Computed values

When a Ga atom (bonded to 6 O; to 5 O without the defect; 3.61 Å from the defect) at an O vacancy (charge 0; the missing O was bonded to 3 In and 1 Zn; nearest metals In at 1.5 Å, In at 2.0 Å, In at 2.4 Å, Zn at 2.5 Å and Zn at 3.1 Å) in amorphous InGaZnO4 is calculated with DFT-r2SCAN (remark: not checked against measurements; a learned potential made the glass; with the core hole its sign may differ), the initial-state Ga 1s binding-energy shift (relative to its element's mean in the defect-free film) is 0.08 eV and the initial-state Ga 1s binding-energy shift (relative to the same atom without the defect) is -0.21 eV.